r²SCAN+U predicts that Mn$_2$BO$_4$ in Pnma, orthorhombic has a density of 4.41 g/cm³.